Calculations on GeLa$_{3}$S$_{2}$ (P-3m1, no. 164) with DFT (PBEsol) yield a bulk modulus B$_{0}$ of 73 GPa. Calculations on Al$_{2}$MgO$_{6}$Ti (R-3, no. 148) with DFT (PBEsol) yield a bulk modulus B$_{0}$ of 141 GPa. Calculations on AsRh$_{2}$SbSe$_{2}$ (P2$_{1}$, no. 4) with DFT (PBEsol) yield a bulk modulus B$_{0}$ of 140 GPa. With PET-OMAD-S (machine-learned potential), we obtain for gallium(III) arsenate (Cmmm, no. 65) a bulk modulus B$_{0}$ of 193 GPa. With SevenNet-0 (machine-learned potential), we obtain for Ca$_{5}$OSb$_{2}$Te (P4/mmm, no. 123) a bulk modulus B$_{0}$ of 43 GPa. Calculations on Ag$_{4}$Te$_{4}$Ti (I-42m, no. 121) with hybrid DFT (HSE06) yield a bulk modulus B$_{0}$ of 35 GPa. Calculations on zinc metasilicate (Amm2, no. 38) with rigid-ion Morse (force field) yield a bulk modulus B$_{0}$ of 116 GPa. When ZnSiO3 (ilmenite) is measured, the bulk modulus is 216 GPa (K' assumed 4, static compression XRD). Calculations on ordered MgS$_{0.6}$Se$_{0.4}$ (Cm, no. 8) with MACE-MPA-0 (machine-learned potential) yield a bulk modulus B$_{0}$ of 53 GPa. Calculations on CuTaTiW (F-43m, no. 216) with DFT (PBEsol) yield a bulk modulus B$_{0}$ of 200 GPa. With DFT (PBEsol), we obtain for GaGe$_{2}$InO$_{7}$ (Imma, no. 74) a bulk modulus B$_{0}$ of 216 GPa. With DFT (PBEsol), we obtain for CaAl2Te4 (I422) a bulk modulus B$_{0}$ of 31 GPa. With DFT (PBEsol), we obtain for Mg$_{2}$NbO$_{6}$Y (R3, no. 146) a bulk modulus B$_{0}$ of 142 GPa. Calculations on O$_{4}$PbSr$_{3}$ (Pm-3m, no. 221) with SevenNet-0 (machine-learned potential) yield a bulk modulus B$_{0}$ of 74 GPa. With PET-OMat-S (machine-learned potential), we obtain for AuKPRb (P2$_{1}$/m, no. 11) a bulk modulus B$_{0}$ of 20 GPa. Calculations on Ag$_{4}$Br$_{2}$ClI$_{5}$ (Cm, no. 8) with rVV10 yield a bulk modulus B$_{0}$ of 22 GPa. With PET-OMAD-S (machine-learned potential), we obtain for MoPtW$_{2}$ (P4/mmm, no. 123) a bulk modulus B$_{0}$ of 303 GPa. Calculations on AlB$_{4}$Ta (P6/mmm, no. 191) with MACE-MPA-0 (machine-learned potential) yield a bulk modulus B$_{0}$ of 263 GPa. With PET-OMAD-S (machine-learned potential), we obtain for Ga$_{5}$N$_{3}$P$_{2}$ (R-3m, no. 166) a bulk modulus B$_{0}$ of 147 GPa. With HISS, we obtain for MgTiCuZn (F-43m) a bulk modulus B$_{0}$ of 99 GPa. With DFT (PBEsol), we obtain for AsNbP (C2/m, no. 12) a bulk modulus B$_{0}$ of 149 GPa. With DFT (PBEsol), we obtain for CaGeMg (F-43m, no. 216) a bulk modulus B$_{0}$ of 44 GPa. Calculations on CuSbSr (P-6m2, no. 187) with MACE-MPA-0 (machine-learned potential) yield a bulk modulus B$_{0}$ of 41 GPa. Calculations on AsCs$_{4}$P$_{3}$Zn$_{4}$ (Imm2, no. 44) with MACE-MPA-0 (machine-learned potential) yield a bulk modulus B$_{0}$ of 32 GPa. With DFT (PBEsol), we obtain for GeO$_{6}$Zr$_{2}$ (Cm, no. 8) a bulk modulus B$_{0}$ of 145 GPa. With MACE-MPA-0 (machine-learned potential), we obtain for ZnCd3SSeTe2 (Cm) a bulk modulus B$_{0}$ of 42 GPa. Calculations on Ta$_{4}$W$_{5}$ (P-3m1, no. 164) with EAM (force field) yield a bulk modulus B$_{0}$ of 249 GPa. With DFT (PBEsol), we obtain for CrMo$_{2}$Os$_{6}$Si$_{3}$ (Immm, no. 71) a bulk modulus B$_{0}$ of 312 GPa. Calculations on Cd$_{4}$S$_{3}$Se$_{2}$Sr (Immm, no. 71) with DFT (PBEsol) yield a bulk modulus B$_{0}$ of 69 GPa. Calculations on As$_{2}$HfRh$_{2}$Zr (R3m, no. 160) with PET-MAD-S 1.6+D3(BJ) (machine-learned potential) yield a bulk modulus B$_{0}$ of 156 GPa. With BEEF-vdW, we obtain for Al$_{4}$Pt$_{4}$TaV$_{3}$ (P-43m, no. 215) a bulk modulus B$_{0}$ of 155 GPa. Calculations on BaPdBi2O6 (R3) with DFT (PBEsol) yield a bulk modulus B$_{0}$ of 75 GPa. With MACE-MPA-0 (machine-learned potential), we obtain for AsSn$_{2}$Te (R-3m, no. 166) a bulk modulus B$_{0}$ of 48 GPa.